Simulation summary

Within r2SCAN, the 9 O atoms (those within 4 Å of the defect) at an O vacancy (charge +2; the missing O was bonded to 1 In and 3 Zn; nearest metals Zn at 1.7 Å, Zn at 1.9 Å, Zn at 2.5 Å, In at 2.7 Å and Zn at 3.3 Å) in amorphous In-Zn oxide (In:Zn = 1:5) (remark: not checked against measurements; a learned potential made the glass; includes a lasting rearrangement of the glass; without the cell's charged background, about 0.2 eV higher per unit of positive charge) is found to have an average O 1s XPS binding-energy shift (initial-state approximation, referenced to the same atoms without the defect) of 0.24 eV.
The 9 non-hydroxyl O atoms (those within 4 Å of the defect) at interstitial H (charge -1; as a hydroxyl; nearest metals Zn at 2.1 Å, Zn at 2.4 Å, In at 2.7 Å, In at 2.8 Å and In at 2.9 Å) in amorphous In-Zn-O with In:Zn = 2:1 was studied in r2SCAN (remark: not checked against measurements; a learned potential made the glass; it may ionize in a larger cell; metals trap two of the electrons, and in HSE06 such forms are almost never as stable as charge +1; without the cell's charged background, about 0.2 eV higher per unit of positive charge), where its average O 1s XPS binding-energy shift (initial-state approximation, referenced to the same atoms without the defect) equals 0.05 eV.
Within r2SCAN, the 14 O atoms (those within 4 Å of the defect) at an O vacancy holding one H (charge -1; as H on metal; the missing O was bonded to 1 In, 2 Ga and 1 Zn; nearest metals Zn at 1.6 Å, Ga at 2.0 Å, Ga at 2.1 Å, In at 2.5 Å and Ga at 2.9 Å) in amorphous 2:3:1 indium-gallium-zinc oxide (remark: not checked against measurements; a learned potential made the glass; it may ionize in a larger cell; metals trap two of the electrons, and in HSE06 such forms are almost never as stable as charge +1; without the cell's charged background, about 0.2 eV higher per unit of positive charge) is found to have an average O 1s XPS binding-energy shift (initial-state approximation, referenced to the same atoms without the defect) of -0.06 eV.
Within r2SCAN, the 11 O atoms (those within 4 Å of the defect) at an O vacancy holding one H (charge +1; as H on metal; the missing O was bonded to 2 In and 1 Ga; nearest metals Ga at 1.8 Å, In at 2.2 Å, In at 2.3 Å, In at 3.6 Å and Ga at 3.7 Å) in amorphous 3:2:1 indium-gallium-zinc oxide (remark: not checked against measurements; a learned potential made the glass; without the cell's charged background, about 0.2 eV higher per unit of positive charge) is found to have an average O 1s XPS binding-energy shift (initial-state approximation, referenced to the same atoms without the defect) of 0.22 eV.
The 12 non-hydroxyl O atoms (those within 4 Å of the defect) at interstitial H (charge -1; as a hydroxyl; nearest metals Ga at 2.4 Å, In at 2.7 Å, In at 2.8 Å, Ga at 3.0 Å and Ga at 3.1 Å) in amorphous In-Ga oxide (In:Ga = 1:1) was studied in r2SCAN (remark: not checked against measurements; a learned potential made the glass; it may ionize in a larger cell; metals trap two of the electrons, and in HSE06 such forms are almost never as stable as charge +1; without the cell's charged background, about 0.2 eV higher per unit of positive charge), where its average O 1s XPS binding-energy shift (initial-state approximation, referenced to the same atoms without the defect) equals 0.07 eV.
The 10 non-hydroxyl O atoms (those within 4 Å of the defect) at interstitial H (charge -1; as a hydroxyl; nearest metals Zn at 2.4 Å, Zn at 2.4 Å, Zn at 2.7 Å, Zn at 2.9 Å and Ga at 3.3 Å) in amorphous Ga-Zn oxide (Ga:Zn = 1:2) was studied in r2SCAN (remark: not checked against measurements; a learned potential made the glass; metals trap two of the electrons, and in HSE06 such forms are almost never as stable as charge +1; includes a lasting rearrangement of the glass; without the cell's charged background, about 0.2 eV higher per unit of positive charge), where its average O 1s XPS binding-energy shift (initial-state approximation, referenced to the same atoms without the defect) equals -0.01 eV.
Within r2SCAN, the 11 O atoms (those within 4 Å of the defect) at an O vacancy (charge +2; the missing O was bonded to 2 In and 1 Ga; nearest metals In at 2.3 Å, Ga at 2.7 Å, In at 2.8 Å, Ga at 3.1 Å and Ga at 3.3 Å) in amorphous 1:4:1 indium-gallium-zinc oxide (remark: not checked against measurements; a learned potential made the glass; without the cell's charged background, about 0.2 eV higher per unit of positive charge) is found to have an average O 1s XPS binding-energy shift (initial-state approximation, referenced to the same atoms without the defect) of 0.03 eV.
Within r2SCAN, the 16 O atoms (those within 4 Å of the defect) at an O vacancy holding one H (charge -1; as H on metal; the missing O was bonded to 4 In; nearest metals In at 1.8 Å, In at 1.9 Å, In at 2.1 Å, In at 2.8 Å and Ga at 3.7 Å) in amorphous 5:1:3 indium-gallium-zinc oxide (remark: not checked against measurements; a learned potential made the glass; it may ionize in a larger cell; metals trap two of the electrons, and in HSE06 such forms are almost never as stable as charge +1; without the cell's charged background, about 0.2 eV higher per unit of positive charge) is found to have an average O 1s XPS binding-energy shift (initial-state approximation, referenced to the same atoms without the defect) of -0.05 eV.
The 17 non-hydroxyl O atoms (those within 4 Å of the defect) at an O vacancy holding two H (charge +2; as one H on metal and a hydroxyl; the missing O was bonded to 2 In and 2 Zn; nearest metals In at 2.1 Å, In at 2.2 Å, Zn at 2.6 Å, Zn at 3.1 Å and Zn at 3.2 Å) in amorphous 2:1:3 indium-gallium-zinc oxide was studied in r2SCAN (remark: not checked against measurements; a learned potential made the glass; without the cell's charged background, about 0.2 eV higher per unit of positive charge), where its average O 1s XPS binding-energy shift (initial-state approximation, referenced to the same atoms without the defect) equals 0.21 eV.
Within r2SCAN, the 13 non-hydroxyl O atoms (those within 4 Å of the defect) at interstitial H (charge -1; as a hydroxyl; nearest metals Ga at 2.2 Å, Ga at 2.2 Å, Zn at 2.4 Å, Ga at 2.9 Å and Ga at 3.1 Å) in amorphous Ga-Zn-O with Ga:Zn = 2:1 (remark: not checked against measurements; a learned potential made the glass; metals trap two of the electrons; without the cell's charged background, about 0.2 eV higher per unit of positive charge) is found to have an average O 1s XPS binding-energy shift (initial-state approximation, referenced to the same atoms without the defect) of -0.03 eV.
The 12 non-hydroxyl O atoms (those within 4 Å of the defect) at interstitial H (charge +1; as a hydroxyl; nearest metals Zn at 2.4 Å, Ga at 2.5 Å, In at 2.7 Å, In at 2.7 Å and In at 3.0 Å) in amorphous 5:1:6 indium-gallium-zinc oxide was studied in r2SCAN (remark: not checked against measurements; a learned potential made the glass; includes a lasting rearrangement of the glass; without the cell's charged background, about 0.2 eV higher per unit of positive charge), where its average O 1s XPS binding-energy shift (initial-state approximation, referenced to the same atoms without the defect) equals 0.03 eV.
The 20 non-hydroxyl O atoms (those within 4 Å of the defect) at an O vacancy holding two H (charge +2; as one H on metal and a hydroxyl; the missing O was bonded to 1 In and 2 Ga; nearest metals Ga at 1.8 Å, Ga at 1.9 Å, In at 2.5 Å, Ga at 3.2 Å and Ga at 3.6 Å) in amorphous In-Ga-O with In:Ga = 1:5 was studied in r2SCAN (remark: not checked against measurements; a learned potential made the glass; without the cell's charged background, about 0.2 eV higher per unit of positive charge), where its average O 1s XPS binding-energy shift (initial-state approximation, referenced to the same atoms without the defect) equals 0.30 eV.
Within r2SCAN, the 12 O atoms (those within 4 Å of the defect) at interstitial H (charge -1; as H on metal; nearest metals Zn at 1.6 Å, Ga at 1.8 Å, Ga at 2.7 Å, Ga at 2.8 Å and Ga at 2.8 Å) in amorphous Ga-Zn-O with Ga:Zn = 5:1 (remark: not checked against measurements; a learned potential made the glass; usually not the lowest form at this charge; without the cell's charged background, about 0.2 eV higher per unit of positive charge) is found to have an average O 1s XPS binding-energy shift (initial-state approximation, referenced to the same atoms without the defect) of -0.20 eV.
The 19 O atoms (those within 4 Å of the defect) at an O vacancy with one H 3.7 Å away (charge -1; as H on metal; the missing O was bonded to 4 Zn; the metals nearest to the vacant site are Zn at 1.3 Å, Zn at 1.7 Å, Zn at 1.7 Å, Zn at 2.8 Å and In at 3.3 Å) in amorphous In-Zn oxide (In:Zn = 1:3) was studied in r2SCAN (remark: not checked against measurements; a learned potential made the glass; it may ionize in a larger cell; metals trap two of the electrons, and in HSE06 such forms are almost never as stable as charge +1; includes a lasting rearrangement of the glass; without the cell's charged background, about 0.2 eV higher per unit of positive charge), where its average O 1s XPS binding-energy shift (initial-state approximation, referenced to the same atoms without the defect) equals -0.07 eV.
The 14 O atoms (those within 4 Å of the defect) at an O vacancy (charge +2; the missing O was bonded to 2 Ga and 1 Zn; nearest metals Ga at 1.9 Å, Zn at 2.6 Å, Ga at 2.6 Å, Ga at 3.3 Å and Zn at 3.4 Å) in amorphous 1:3:2 indium-gallium-zinc oxide was studied in r2SCAN (remark: not checked against measurements; a learned potential made the glass; without the cell's charged background, about 0.2 eV higher per unit of positive charge), where its average O 1s XPS binding-energy shift (initial-state approximation, referenced to the same atoms without the defect) equals -0.13 eV.
The 14 non-hydroxyl O atoms (those within 4 Å of the defect) at interstitial H (charge -1; as a hydroxyl; nearest metals In at 2.4 Å, In at 2.7 Å, In at 2.8 Å, Ga at 2.9 Å and In at 3.4 Å) in amorphous In-Ga-Zn oxide (In:Ga:Zn = 10:1:1) was studied in r2SCAN (remark: not checked against measurements; a learned potential made the glass; the structure isn't a minimum in HSE06; it may ionize in a larger cell; metals trap two of the electrons, and in HSE06 such forms are almost never as stable as charge +1; includes a lasting rearrangement of the glass; without the cell's charged background, about 0.2 eV higher per unit of positive charge), where its average O 1s XPS binding-energy shift (initial-state approximation, referenced to the same atoms without the defect) equals -0.01 eV.
The 10 non-hydroxyl O atoms (those within 4 Å of the defect) at interstitial H (charge -1; as a hydroxyl; nearest metals Zn at 2.3 Å, Zn at 2.5 Å, Zn at 2.5 Å, Zn at 2.6 Å and Zn at 2.9 Å) in amorphous 1:1:4 indium-gallium-zinc oxide was studied in r2SCAN (remark: not checked against measurements; a learned potential made the glass; metals trap two of the electrons, and in HSE06 such forms are almost never as stable as charge +1; includes a lasting rearrangement of the glass; without the cell's charged background, about 0.2 eV higher per unit of positive charge), where its average O 1s XPS binding-energy shift (initial-state approximation, referenced to the same atoms without the defect) equals -0.15 eV.
The 12 O atoms (those within 4 Å of the defect) at an O vacancy (charge +2; the missing O was bonded to 1 In and 2 Ga; nearest metals Ga at 2.1 Å, Ga at 2.3 Å, In at 3.2 Å, In at 3.4 Å and Ga at 3.5 Å) in amorphous In-Ga-Zn oxide (In:Ga:Zn = 1:2:1) was studied in r2SCAN (remark: not checked against measurements; a learned potential made the glass; the structure isn't a minimum in HSE06; includes a lasting rearrangement of the glass; without the cell's charged background, about 0.2 eV higher per unit of positive charge), where its average O 1s XPS binding-energy shift (initial-state approximation, referenced to the same atoms without the defect) equals 0.19 eV.
Within r2SCAN, the 13 non-hydroxyl O atoms (those within 4 Å of the defect) at interstitial H (charge +1; as a hydroxyl; nearest metals Zn at 2.4 Å, Zn at 2.5 Å, Zn at 2.7 Å, Zn at 2.8 Å and Ga at 3.1 Å) in amorphous In-Ga-Zn oxide (In:Ga:Zn = 3:1:2) (remark: not checked against measurements; a learned potential made the glass; without the cell's charged background, about 0.2 eV higher per unit of positive charge) is found to have an average O 1s XPS binding-energy shift (initial-state approximation, referenced to the same atoms without the defect) of -0.01 eV.
Within r2SCAN, the 12 O atoms (those within 4 Å of the defect) at interstitial H (charge -1; as H on metal; nearest metals Zn at 1.6 Å, In at 1.9 Å, Ga at 2.8 Å, In at 2.9 Å and Ga at 3.0 Å) in amorphous 4:1:1 indium-gallium-zinc oxide (remark: not checked against measurements; a learned potential made the glass; usually not the lowest form at this charge; includes a lasting rearrangement of the glass; without the cell's charged background, about 0.2 eV higher per unit of positive charge) is found to have an average O 1s XPS binding-energy shift (initial-state approximation, referenced to the same atoms without the defect) of -0.04 eV.